Simulation summary

- NaZn2GaCl6 (C2/c, monoclinic): HSE06 calculated Eg 4.32 eV
- BiThNSe2 (P4/nmm, tetragonal): r2SCAN+rVV10 calculated Eg 0.43 eV